DFT results

| compound | space group | case | theory | remark | result |
|---|---|---|---|---|---|
| ordered Ba$_{2}$Sb$_{0.5}$As$_{0.5}$ | No. 123 | - | PBEsol | - | ρλ figure of merit for basal-plane transport 32.55 10⁻¹⁶ Ω m²; out-of-plane (c-axis) ρλ product 34.69 10⁻¹⁶ Ω m²; Poisson's ratio (Hill) 0.342; aggregate compressional wave velocity V$_{P}$ 2.838 km s⁻¹; S-wave velocity of the polycrystalline material 1.393 km s⁻¹; elastic Debye temperature θ$_{D}$ 134.8 K |
| Rh | No. 166 | - | r²SCAN+D3(BJ) | - | ρλ figure of merit for basal-plane transport 3.982 10⁻¹⁶ Ω m²; out-of-plane (c-axis) ρλ product 4.331 10⁻¹⁶ Ω m² |
| WN | No. 194 | - | r2SCAN | - | ρλ figure of merit for basal-plane transport 4.972 10⁻¹⁶ Ω m²; out-of-plane (c-axis) ρλ product 9.061 10⁻¹⁶ Ω m²; relative energy E$_{rel}$ (reference: Cm structure) 201.7 meV per atom |
| TaPt$_{2}$ | No. 139 | - | r2SCAN | - | ρλ figure of merit for basal-plane transport 14.09 10⁻¹⁶ Ω m²; out-of-plane (c-axis) ρλ product 14.87 10⁻¹⁶ Ω m² |
| TiCu2Al | P4/mmm | - | PBEsol | - | ρλ figure of merit for basal-plane transport 11.84 10⁻¹⁶ Ω m²; out-of-plane (c-axis) ρλ product 5.401 10⁻¹⁶ Ω m² |
| ScHfS | No. 129 | - | PBEsol | - | ρλ figure of merit for basal-plane transport 11.88 10⁻¹⁶ Ω m²; out-of-plane (c-axis) ρλ product 93.99 10⁻¹⁶ Ω m²; Poisson's ratio (Hill) 0.293; aggregate compressional wave velocity V$_{P}$ 4.727 km s⁻¹; S-wave velocity of the polycrystalline material 2.558 km s⁻¹; elastic Debye temperature θ$_{D}$ 317.2 K |
| ScTiAuGa | No. 99 | in the unit cell of ScTiIrGa | r2SCAN | - | ρλ figure of merit for basal-plane transport 10.21 10⁻¹⁶ Ω m²; out-of-plane (c-axis) ρλ product 18.52 10⁻¹⁶ Ω m² |
| Si2CGe | P-4m2 | at 7.5 GPa | r2SCAN | - | ρλ figure of merit for basal-plane transport 34.64 10⁻¹⁶ Ω m²; out-of-plane (c-axis) ρλ product 59.92 10⁻¹⁶ Ω m² |
| PdGe | R-3m | - | r2SCAN | - | ρλ figure of merit for basal-plane transport 8.610 10⁻¹⁶ Ω m²; out-of-plane (c-axis) ρλ product 9.425 10⁻¹⁶ Ω m² |
| ZrAgCu | No. 187 | - | r²SCAN+rVV10 | - | ρλ figure of merit for basal-plane transport 12.00 10⁻¹⁶ Ω m²; out-of-plane (c-axis) ρλ product 8.575 10⁻¹⁶ Ω m² |
| RhCu$_{2}$Al | No. 99 | - | r²SCAN+rVV10 | - | ρλ figure of merit for basal-plane transport 10.91 10⁻¹⁶ Ω m²; out-of-plane (c-axis) ρλ product 21.66 10⁻¹⁶ Ω m² |
| HfV$_{5}$ | No. 164 | - | PBEsol | - | ρλ figure of merit for basal-plane transport 7.957 10⁻¹⁶ Ω m²; out-of-plane (c-axis) ρλ product 6.596 10⁻¹⁶ Ω m²; Poisson's ratio (Hill) 0.417; aggregate compressional wave velocity V$_{P}$ 4.924 km s⁻¹; S-wave velocity of the polycrystalline material 1.861 km s⁻¹; elastic Debye temperature θ$_{D}$ 259.0 K |
| Ta$_{2}$Ti$_{3}$Ni | No. 166 | - | PBEsol | - | ρλ figure of merit for basal-plane transport 15.59 10⁻¹⁶ Ω m²; out-of-plane (c-axis) ρλ product 9.673 10⁻¹⁶ Ω m²; Poisson's ratio (Hill) 0.321; aggregate compressional wave velocity V$_{P}$ 5.046 km s⁻¹; S-wave velocity of the polycrystalline material 2.593 km s⁻¹; elastic Debye temperature θ$_{D}$ 345.1 K |
| BaRu | No. 194 | - | PBEsol | doubtful | ρλ figure of merit for basal-plane transport 40.56 10⁻¹⁶ Ω m² |
| MgPdInSn | No. 156 | - | r2SCAN | - | ρλ figure of merit for basal-plane transport 13.40 10⁻¹⁶ Ω m²; out-of-plane (c-axis) ρλ product 18.53 10⁻¹⁶ Ω m² |
| NbCu | No. 123 | - | AM05 | - | ρλ figure of merit for basal-plane transport 4.570 10⁻¹⁶ Ω m²; out-of-plane (c-axis) ρλ product 11.05 10⁻¹⁶ Ω m² |